{"compound": "(pentafluorophenyl)silver(I) (AgC6F5)", "space_group": "Cmcm, orthorhombic", "system": "+2.25% shear deformation between [001] and [100]", "method": "HSE06+D3", "theoretical smallest direct gap [eV]": 4.687, "hole mass (harmonic mean over directions) [m_e]": 1.025, "energy relative to the unstrained cell [meV/atom]": 0.109, "shear stress [GPa]": 0.077}
{"compound": "AgAlSTe", "space_group": "I212121, orthorhombic", "method": "PET-OMat-S (machine-learned potential)", "volume [Å³/atom]": 26.3}
{"compound": "WMo2O8", "space_group": "P-3m1", "system": "+3% biaxial strain in the (001) plane, other dimensions held", "method": "DFT (LDA)", "density of states within about 0.4 eV of the Fermi level [states/eV per atom]": 0.311}
{"compound": "Hf5Se4", "space_group": "I4/m", "method": "SevenNet-l3i5 (machine-learned potential)", "shear modulus (Hill average) [GPa]": 35.13, "Young's modulus (Hill average) [GPa]": 92.09, "elastic constant C11 [GPa]": 104.7, "elastic constant C12 [GPa]": 66.08, "elastic constant C13 [GPa]": 61.59, "elastic constant C33 [GPa]": 149.6}
{"compound": "C15b Laves phase CaMgNi4", "method": "DFT-PBEsol", "formation energy [eV/atom]": -0.19}
{"compound": "Pt3Au2Ga2", "space_group": "R-3m", "method": "hybrid DFT (HSE06)", "elastic Debye temperature [K]": 180.6}
{"compound": "C4H12Cl2PtS2", "space_group": "P21/c, monoclinic", "system": "at a pressure of 0.5 GPa", "method": "HSE06+D3", "theoretical band gap [eV]": 4.04}
{"compound": "AgMn2SbTe4", "space_group": "I-42m", "method": "hybrid DFT (HSE06)", "remark": "not the ground state", "electron effective mass [m_e]": 0.41}
{"compound": "CrTi2ZrN4", "space_group": "R3m", "method": "MACE-MPA-0 (machine-learned potential)", "bulk modulus [GPa]": 237}
{"compound": "intermetallic MnCr5", "space_group": "Cmmm, orthorhombic", "method": "DFT-PBEsol", "remark": "doubtful", "density of states within about 0.2 eV of the Fermi level [states/eV per atom]": 0.910, "largest spin moment on one atom [μB]": 0.432}
{"compound": "Cd5S2SeTe2", "space_group": "I4mm, tetragonal", "method": "DFT-PBEsol", "theoretical band gap [eV]": 0.00}
{"compound": "Sb4SeS2", "space_group": "R-3m, rhombohedral", "method": "rVV10", "bulk modulus [GPa]": 40}
{"compound": "intermetallic YTaGa", "space_group": "P4/nmm, tetragonal", "method": "BEEF-vdW", "density of states within about 0.2 eV of the Fermi level [states/eV per atom]": 0.706}
{"compound": "intermetallic V4W", "space_group": "R-3m, rhombohedral", "system": "at a pressure of 4.5 GPa", "method": "WC", "theoretical band gap [eV]": 0.00}
{"compound": "intermetallic Ag2CuAu9", "space_group": "C2/m, monoclinic", "method": "PET-OMat-S (machine-learned potential)", "volume [Å³/atom]": 17.4}
{"compound": "intermetallic Pt3FePdNi3", "space_group": "P4mm, tetragonal", "method": "DFT-PBEsol", "density of states within about 0.2 eV of the Fermi level [states/eV per atom]": 1.274, "spin polarisation near the Fermi level [%]": -45.11, "largest spin moment on one atom [μB]": 2.913}